[r2SCAN+rVV10] hexagonal Pt3In(0001) in P63/mmc, film thickness 6.9 Å: specific surface energy = 1.8 J/m²
[PET-OMat-S (machine-learned potential)] tetragonal ordered W0.5Mo0.5Si(110) in P4mm, film thickness 8.9 Å: specific surface energy = 2.2 J/m²
[vdW-DF] orthorhombic perovskite NaOsO3(100), film thickness 10.7 Å (remark: doubtful): average DOS within approximately ±0.2 eV of the Fermi level = 0.339 states/eV per atom
[r²SCAN] InGa4Al3As8 in Pm, Cd substituting for Ga (site 4 of 4), 1 in 16 (remark: doubtful): ΔE_sub = 1.2 eV
[LAK] hexagonal Ni6TiSi4 in P-6m2: calculated band gap = 0.0 eV
[optPBE-vdW] MoPt6Ni5, film with its surfaces parallel to the (001) planes, ~11 Å thick ({110} of the parent tetragonal lattice), outermost Ni replaced by Co: average DOS within approximately ±0.2 eV of the Fermi level = 1.198 states/eV per atom, spin polarisation in the vicinity of the Fermi level = -45.87 %, maximum site-projected spin moment = 1.829 μB
[BLYP] TaRuCoZn in F-43m: average DOS within approximately ±0.2 eV of the Fermi level = 0.178 states/eV per atom, ⟨v_F⟩ = 3.670 10⁵ m/s
[PBEsol] tetragonal Co3Al2Si in P4/mmm: transverse acoustic velocity v_T in polycrystalline form = 4.041 km s⁻¹, Debye temperature Θ_D from the average sound velocity = 603.0 K
[r2SCAN+rVV10] namansilite (NaMnSi2O6), Sn at the Mn position (SnMn), substitution level 1/4: net magnetic moment of the simulation cell (spin only) = 13 μB, maximum site-projected spin moment = 4.263 μB
[LDA] tetragonal Sc4BBi2(001) in I4/mmm, film thickness 22.4 Å: calculated band gap = 0.0 eV
[r²SCAN] orthorhombic AuAl in Cmcm, In at the Al position (InAl), substitution level 1/12: cell parameter a = 3.236 angstrom, b-axis length = 10.40 angstrom, c = 4.091 angstrom, ⟨d⟩ from the doped site to its 13 NNs = 3.063 angstrom, ΔV/V (per-atom volumes) = 2.021 %
[PBEsol] orthorhombic CdHg2Te3(110) in F222, film thickness 4.5 Å (remark: doubtful): average DOS within approximately ±0.2 eV of the Fermi level = 0.351 states/eV per atom